Calculated properties

a-SiCN:H (21 at.% H, Si46N32C26H28), reaction Si-C + HCl → Si-Cl + H-C of one molecule with one Si-C bond, at one 1.96 Å bond picked for a low transition state and as typical, with the attacked Si bonded to 2 N and 2 C, and the leaving C to 1 H and 3 Si at angles of 106°, 114° and 120° to the bond, with the molecule beside it, before it reacts
functional: r2SCAN+rVV10
remark: the glass is a bond-switching model
distance from the attacked Si to the leaving C: 1.96 Å
distance from the attacked Si to the molecule's Cl: 4.27 Å
distance from the molecule's Cl to the transferred H: 1.33 Å
distance from the leaving C to the transferred H: 3.15 Å